Calculated properties

Formula  Space group  System  Method  Remark  Result
c-boron monophosphide  -  V_P, charge +1, no free-carrier scattering  HSE06 (partly with r2SCAN force constants) + T-matrix and Boltzmann transport  the same calculation in r2SCAN missed its lab check on dopants that give free carriers; from a small supercell, whose images affect the defect strongly; a lower structure may have been missed; this charge state may not be the stable one  lattice thermal conductivity at 300 K (1e17 defects/cm³) 532 W/(m K); lattice thermal conductivity at 300 K (1e18 defects/cm³) 503 W/(m K); lattice thermal conductivity at 300 K (1e19 defects/cm³) 360 W/(m K); lattice thermal conductivity at 300 K (1e20 defects/cm³) 152 W/(m K); lattice thermal conductivity at 300 K (1e21 defects/cm³) 48.6 W/(m K)
diamond (carbon)  -  Al at a substitutional site, charge +1, 2 unpaired electrons, no free-carrier scattering, 1e20 defects/cm³  PBEsol (partly with r2SCAN force constants) + T-matrix and Boltzmann transport  the same calculation in r2SCAN missed its lab check on dopants that give free carriers; leaves out scattering by the defect's spin or reorientation; rough, as its spin state depends on the k-points  lattice thermal conductivity at 300 K (with only the defect's mass change) 1110 W/(m K); lattice thermal conductivity at 300 K (with only the defect's force-constant change) 717 W/(m K)
zincblende aluminium phosphide  F-43m, cubic  substitutional Mo on the Al site, charge +1, 2 unpaired electrons, no free-carrier scattering, 1e20 defects/cm³  HSE06 (partly with r2SCAN force constants) + T-matrix and Boltzmann transport  the same calculation in r2SCAN missed its lab check on dopants that give free carriers; leaves out scattering by the defect's spin or reorientation  lattice thermal conductivity at 300 K (with only the defect's mass change) 52.0 W/(m K)
4H-carborundum  -  substitutional Mg on the C site, 4H polytype, quasi-cubic (k) C site, charge +2, 2 unpaired electrons, Mg relaxed off the site, no free-carrier scattering, 1e20 defects/cm³, averaged over directions  r2SCAN + T-matrix and Boltzmann transport  this method missed its lab check on dopants that give free carriers; the defect's scattering is probably a little low; leaves out scattering by the defect's spin or reorientation; may not be converged in the phonon mesh  lattice thermal conductivity at 300 K (free paths limited by boundaries to 20 nm) 21.6 W/(m K); lattice thermal conductivity at 300 K (free paths limited by boundaries to 100 nm) 42.4 W/(m K); lattice thermal conductivity at 300 K (free paths limited by boundaries to 1000 nm) 72.5 W/(m K)
β-trisilicon tetranitride  -  substitutional P on the Si site, charge +1, no free-carrier scattering, averaged over directions  PBEsol (partly with r2SCAN force constants) + T-matrix and Boltzmann transport  the same calculation in r2SCAN missed its lab check on dopants that give free carriers; the defect's scattering is probably a little low; this method makes the pure crystal's conductivity far too high  lattice thermal conductivity at 300 K (1e17 defects/cm³) 163 W/(m K); lattice thermal conductivity at 300 K (1e18 defects/cm³) 163 W/(m K); lattice thermal conductivity at 300 K (1e19 defects/cm³) 161 W/(m K); lattice thermal conductivity at 300 K (1e20 defects/cm³) 150 W/(m K); lattice thermal conductivity at 300 K (1e21 defects/cm³) 102 W/(m K)
sapphire (aluminium oxide)  -  substitutional S on the O site, neutral, 1e20 defects/cm³, averaged over directions  HSE06 (partly with r2SCAN force constants) + T-matrix and Boltzmann transport  the same calculation in r2SCAN missed its lab check  lattice thermal conductivity at 300 K (with only the defect's mass change) 36.3 W/(m K); lattice thermal conductivity at 300 K (with only the defect's force-constant change) 32.5 W/(m K)
rutile germanium oxide  P4_2/mnm, tetragonal  substitutional P on the Ge site, charge +1, no free-carrier scattering, averaged over directions  HSE06 (partly with r2SCAN force constants) + T-matrix and Boltzmann transport  the same calculation in r2SCAN missed its lab check on dopants that give free carriers; the defect's scattering is probably a little low  lattice thermal conductivity at 300 K (1e17 defects/cm³) 52.5 W/(m K); lattice thermal conductivity at 300 K (1e18 defects/cm³) 52.4 W/(m K); lattice thermal conductivity at 300 K (1e19 defects/cm³) 51.7 W/(m K); lattice thermal conductivity at 300 K (1e20 defects/cm³) 46.3 W/(m K); lattice thermal conductivity at 300 K (1e21 defects/cm³) 28.6 W/(m K)
zinc-blende GaP  F-43m  -  HSE06 (partly with r2SCAN force constants) + Boltzmann transport (3- and 4-phonon scattering)  only informally compared with measurements  lattice thermal conductivity at 300 K (isotopically pure) 127 W/(m K)